We ran DFT-r2SCAN on orthorhombic Cs2AuP [Cmcm, No. 63] and found that its volume is 35.3 Å3/atom. When TaAu6Sb [P4/mmm] is calculated with DFT-r2SCAN, the volume is 18.7 Å3/atom.